Computed values

compound; space group; system; theory; r_min(Mn–N), charge state q = -1 [Å]; off-center distance of the Mn dopant, charge state -1 [Å]
InAl7N8; Cm; Mn on In's site, an ordered alloy; HSE06 hybrid DFT; 2.04; 0.01